Computed values

V2MnCoAs2 [R3m] by PBE => bulk modulus 181 GPa